formula, space group, system, functional, remark, result
reaction Hf(N(CH3)2)N* → HfN* + N(CH3)2* on Hf/N-terminated HfN(100), -, -, r2SCAN+rVV10//rev-vdW-DF2, the same calculation in rev-vdW-DF2 missed its lab check; the program warned about an electronic state, barrier height from the adsorbed reactant to the transition state 0.97 eV
"Al–Ge co-doped polar o-phase Hf0.5Zr0.5O2 (Pca2_1) with Al on 6.25% and Ge on 3.12% of cation sites, compensated by vacancies on 1.56% of O sites", -, "σ = 0, single SQS configuration, Zr15Hf14Al2GeO63", r²SCAN, not checked against measurements, mean optical dielectric constant 4.74
amorphous phase of In-Ga-Zn-O with 1:1:2 cation stoichiometry, -, "O atom (bonded to 4 Zn at 1.90 to 2.05 Å), quenched structure 5, no defects", r2SCAN with semicore states, such values missed their lab check; a learned potential made the glass, oxygen-17 quadrupolar coupling C_Q -0.84 MHz
"double Se vacancy on adjacent sites, one on each face of the sheet, in unsupported monolayer 1T-SnSe2", -, -, HSE06, depends on the cell's size; not checked against measurements, "neutral defect formation energy relative to bulk Se 1.82 eV; defect formation energy in the neutral charge state, Sn-rich limit 0.61 eV; defect formation energy in the neutral charge state, Se-rich limit 1.82 eV"
a Si dangling bond (backed by two Ge and one O) with added OH near the interface of HfO2/SiO2 on Si0.75Ge0.25(001) strained to Si, -, "0.4 Å into the Si0.75Ge0.25 from interface 4, the lower (001) face of Si0.75Ge0.25 against SiO2", r²SCAN, one site in one model; shallow levels aren't counted; a lower structure may be missing, thermodynamically stable charge state for all Fermi levels in the Si0.75Ge0.25 gap 0.00 e
decomposition of adsorbed CH2C to adsorbed CH2 and adsorbed atomic carbon on Ni/Si-terminated NiSi(111), -, -, harmonic transition-state theory on RPBE//rev-vdW-DF2, the surface itself rearranges; the saddle has no imaginary mode on a rigid slab, "log10 of the reverse rate constant in s⁻¹ at 300 °C, per site at unit coverages -3.0"
gas-phase dissociative electron attachment e⁻ + AlMe2(NHMe) → AlMe2⁻ + NHMe, -, -, CCSD(T)//ωB97X-D3(BJ), not checked against measurements, thermodynamic energy threshold E_thr at 0 K 3.42 eV
the reaction CH3N(CH2)CH3* + O* → CH3N(CH)CH3* + OH* on W(110), -, -, rev-vdW-DF2, this method missed its lab check, activation energy Ea (reference: reactants adsorbed separately) 1.35 eV
the reaction Al(CH3)Cl* → Al(CH3)* + Cl* on Al/Rh-terminated RhAl(110), -, -, rev-vdW-DF2, -, Al-Cl separation at the saddle point for the dissociating bond 2.71 Å; magnitude of the TS imaginary frequency with the slab atoms held fixed 74 cm-1; net adsorbate charge at the transition state from Bader analysis 0.40 e; ΔZPE‡ (forward) -0.01 eV
amorphous In-Ga-O with In:Ga = 3:1, -, "In atom (bonded to 6 O; 3.60 Å from the defect) at an O vacancy (charge +2; the missing O was bonded to 3 In; nearest metals In at 2.2 Å, In at 2.3 Å, In at 2.3 Å, In at 3.6 Å and In at 3.6 Å)", r²SCAN, "not checked against measurements; a learned potential made the glass; without the cell's charged background, about 0.2 eV higher per unit of positive charge; with the core hole its sign may differ", "ΔEB(In 1s, initial state) with respect to the pristine-film In average -0.06 eV; change in the atom's initial-state In 1s binding energy on introducing the defect 0.07 eV"
AlF(CH3CH(CH2)CH3)2 adsorbed on the mixed Al–Ni termination of NiAl(110), -, -, r2SCAN+rVV10//rev-vdW-DF2, the same calculation in rev-vdW-DF2 missed its lab check on binding energies, Gibbs free energy change on adsorption (harmonic) at 200 °C and 10 Pa -0.49 eV; Gibbs free energy change on adsorption (harmonic) at 300 °C and 10 Pa -0.19 eV; Gibbs free energy change on adsorption (harmonic) at 400 °C and 10 Pa 0.10 eV
amorphous phase of In-Ga-Zn-O with 2:1:1 cation stoichiometry, -, "Ga atom (bonded to 4 O at 1.83 to 1.88 Å), quenched structure 3, no defects", LAK on r2SCAN geometries, such values missed their lab check; a learned potential made the glass, ⁷¹Ga quadrupole coupling C_Q (eQV_zz/h) -13.7 MHz
bare TiN(100), -, "reaction BuCHCH2 → C6H11* + H* (by C-H scission, on the surface's metal atoms; BuCHCH2 = 1-hexene), 1.16 nm² cell", r2SCAN+rVV10, not checked against measurements, adsorbed-product state energy with respect to the isolated reactants -0.49 eV
solid Cu(thd)2, -, "molecular crystal, space group P21/c, 2 formula units per primitive cell", rev-vdW-DF2, this method missed its lab check on differences between like compounds; this functional's sublimation energies depend on the pseudopotentials, static-lattice sublimation energy 148.9 kJ/mol; ΔH_sub(298 K) 145.6 kJ/mol; cohesive energy of the crystal relative to unrelaxed molecules 149.8 kJ/mol; energy of the gas-phase optimised molecule relative to the isolated molecule in its crystal conformation -0.9 kJ/mol
titanium silicide TiSi, "Pnma, #62", "(100) face, outer planes as cut: Ti/Ti/Si/Si at depths of 0.0/1.0/1.8/2.4 Å, axes: 6.5 × 3.6 × 5.0 Å", RPBE//rev-vdW-DF2, not checked against measurements, work function 3.5 eV
"P-doped SiGe (F-43m, 6.25% of Ge sites substituted, 1.5×10²¹ cm⁻³)", -, "non-SOC calculation, ordered alloy host at its undoped r2SCAN lattice constants, periodic neutral impurity array", TASK on r2SCAN geometries, not checked against measurements, free electrons per dopant 1